First-principles data

DD-PBE0 on HSE06 geometries gives Ag at the Si position in 3C-carborundum [F-43m] (3C polytype, charge -1, spin 1, about C3v symmetry, nucleus: Ag with 4 C at 2.12 to 2.15 Å, part of the defect, 2.15 Å from the atom with the most spin) a net spin on the atom (in its Voronoi cell) of 0.338 electrons. HSE06 predicts that interstitial Li next to Ti at the Hf position in m-hafnium dioxide (charge 0, spin 1/2, about C1 symmetry, nucleus: Hf with 7 O at 2.06 to 2.26 Å, 3.39 Å from the atom with the most spin) has a net spin on the atom (in its Voronoi cell) of 0.002 electrons and a net d spin on the atom (in its PAW sphere) of 0.002 electrons.